{"compound": "the gas-phase dissociative ionization e⁻ + 2-C4F6 → CF3CCCF2⁺ + F + 2 e⁻", "system": "parent molecule: hexafluoro-2-butyne", "method": "PBE0-D3(BJ)//ωB97X-D3(BJ)", "thermochemical onset at 0 K [eV]": 13.36}
{"compound": "Si(100)(2×1)-F, one F atop each dimer atom", "system": "etch step (*Si)2(*SiF)Si• + F2(g) → (*Si)2(*SiF)SiF + F(g) (the dangling bond taking F from F2), 1.18 nm² cell", "method": "rev-vdW-DF2//r2SCAN+rVV10", "remark": "not checked against measurements; other bonds change too; the path was followed in a higher electronic state", "energy change from the separated reactants to the products as adsorbed, desorption not included [eV]": -7.39, "reaction energy of the product desorption step [eV]": 3.83}
{"compound": "the gas-phase ion-pair formation e⁻ + ZnMeI → ZnMe⁺ + I⁻ + e⁻", "method": "B2GP-PLYP-D3(BJ)//ωB97X-D3(BJ)", "remark": "not checked against measurements", "thermochemical onset at 0 K [eV]": 7.77}
{"compound": "gaseous SbH2Cl⁺", "system": "doublet, rearranged, cation of: chlorodihydridoantimony", "method": "ωB97X-D3(BJ)", "highest Hirshfeld spin population among the hydrogen atoms": 0.02, "Hirshfeld ρ_s(Cl)": 0.04}
{"compound": "Pt", "space_group": "Fm-3m", "system": "unsupported (110) film with a thickness of 1.8 nm, made, 13 atomic layers, 300 K, current along [001]", "method": "RPBE on rescaled PBEsol geometries", "remark": "not checked against measurements", "ballistic conductance per unit width for a Fermi level shift of -0.2 eV [G₀/nm]": 37.8, "ballistic conductance per unit width for a Fermi level shift of -0.1 eV [G₀/nm]": 40.6, "ballistic conductance per unit width for a Fermi level shift of +0.1 eV [G₀/nm]": 31.6, "ballistic conductance per unit width for a Fermi level shift of +0.2 eV [G₀/nm]": 25.7}
{"compound": "polar o-Hf0.5Zr0.5O2 with 12.5% of the cations replaced by Gd and 3.12% of the O sites left vacant as compensation", "system": "(111) film at +2% biaxial strain, one quasi-random Hf14Zr14Gd4O62 cell, single domain, axis 1 the long one and 3 along the polarization as counted from fluorite", "method": "PBEsol", "remark": "not checked against measurements; the polar phase is strongly distorted; functionals disagree widely", "piezoelectric strain coefficient d33,f of a clamped thin film, normal to the film plane [pm/V]": 8.01}
{"compound": "gaseous GaCl(OEt)", "system": "name: chloro(ethoxo)gallium", "method": "ωB97M-V without VV10//ωB97X-D3(BJ)", "permanent dipole moment [D]": 3.18}
{"compound": "the gas-phase dissociative electron attachment e⁻ + RuO2Br2 → RuOBr2 + O⁻", "method": "ωB97M-V//ωB97X-D3(BJ)", "remark": "not checked against measurements; unsure, as CCSD(T) disagrees; a ground state's spin is unsure", "thermochemical onset at 0 K [eV]": 2.05}
{"compound": "Zn(N(CH3)2)(C2H5) adsorbed on Mo(110)", "method": "optB88-vdW//rev-vdW-DF2", "remark": "the same calculation in rev-vdW-DF2 missed its lab check on binding energies", "ΔG of adsorption at 200 °C and a pressure of 10 Pa, harmonic adsorbate model [eV]": -1.43, "ΔG of adsorption at 300 °C and a pressure of 10 Pa, harmonic adsorbate model [eV]": -1.16, "ΔG of adsorption at 400 °C and a pressure of 10 Pa, harmonic adsorbate model [eV]": -0.90}
{"compound": "clean W(110)", "system": "reaction [C2H5S]* + Mo(CO)6 → [C2H5S]Mo(CO)5* + CO at a full inhibitor layer of ethanethiol (bound by EtSH → C2H5S* + ½ H2; 6.1 per nm²), 1.48 nm² cell, gas at 10 Pa", "method": "transition-state theory on optB88-vdW//r2SCAN+rVV10", "remark": "not checked against measurements; from a constrained structure, not a true saddle; with estimated vibrations", "log10 of the first-order rate constant for reaction of the adsorbed species, in s⁻¹, at 250 °C": -33.7}
{"compound": "Cu", "space_group": "Fm-3m", "system": "molybdenum as a solute on the (111) face, unreconstructed, with the B step (close-packed, with a triangular microfacet), on the vicinal (332) surface with terraces 11.7 Å wide, one Mo per 7.6 Å of step, with Mo in place of a step-edge Cu atom", "method": "PBEsol", "z − z(unrelaxed step edge) [Å]": -0.03, "lateral distance from the unrelaxed step edge (positive towards the lower terrace) [Å]": 0.00, "d_min(Mo-Cu) [Å]": 2.53}
{"compound": "H-covered Ge(111)", "system": "reaction SnH4(g) + H* → SnH3* + H2(g) (exchange with a surface group; the two bonds swap partners) at a surface Ge atom, 1.25 nm² cell", "method": "transition-state theory on r2SCAN+rVV10", "remark": "not checked against measurements", "log10 of the gas-surface reaction rate in s⁻¹ per free site at a reactant gas pressure of 1 Torr and 300 °C": -9.7, "log10 of the gas-surface reaction rate in s⁻¹ per free site at a reactant gas pressure of 1 Torr and 400 °C": -7.7, "log10 of the gas-surface reaction rate in s⁻¹ per free site at a reactant gas pressure of 1 Torr and 500 °C": -6.2}